compound & space group & method & remark & heat of formation [eV atom⁻¹] \\
\hline
TiMoRh3Co3 & P-4m2 & BLYP & - & -0.26 \\
Mg2O3Zn & No. 71 & r2SCAN & - & -2.10 \\
Ga4AlP3As2 & Imm2 & HSE06 & doubtful: it includes the strain energy of another functional's geometry & -0.53 \\
NV2Zr & No. 65 & RPA@r²SCAN & - & -0.76 \\
GaIrScTi & No. 99 & OFR2 & - & -0.73 \\
NiSiTi & No. 189 & HSE06 & doubtful: it includes the strain energy of another functional's geometry & -0.84 \\
Li2GaBS4 & I-4 & rSCAN & doubtful: it includes the strain energy of another functional's geometry & -1.05 \\
A15 AuZr3 & - & PBEsol & - & -0.40 \\
SnSi7 & Cmm2 & HSE06 & doubtful: it includes the strain energy of another functional's geometry & 0.17 \\
InAl4N5 & R-3m & r²SCAN+rVV10 & doubtful: it includes the strain energy of another functional's geometry & -1.17 \\
AgGaGe5 & No. 123 & N12 & - & 0.17 \\
CuIn2Pd & No. 123 & LDA & - & -0.23 \\
BaSr2Ca2O5 & C2/m & PBEsol & - & -2.81 \\
Br4H2KTl & No. 97 & HSE06 & - & -0.89 \\
Ta3Rh & Pm-3n & HSE06 & - & -0.44 \\
Mg2OS5ScW & No. 1 & SCAN+rVV10 & doubtful: it includes the strain energy of another functional's geometry & -1.51 \\
V4I5Br3 & Cm & r²SCAN+D3(BJ) & not the ground state & -1.20 \\
AgInSnTe4 & I-4 & PET-OMat-S (machine-learned potential) & - & -0.24 \\
AlRh2Si & No. 123 & HSE06 & doubtful: it includes the strain energy of another functional's geometry & -1.07 \\
Al4AsP2Sb & No. 156 & PET-OMat-S (machine-learned potential) & - & -0.41 \\
CsScS2 & P63/mmc & LDA & - & -1.89 \\
AuO8RbSSe & No. 1 & r²SCAN+D4 & doubtful: it includes the strain energy of another functional's geometry & -1.08 \\
Ga2LiNaS4 & No. 82 & optB86b-vdW & - & -1.09 \\
HgAg2SiTe4 & I-42m & PBEsol & - & -0.06 \\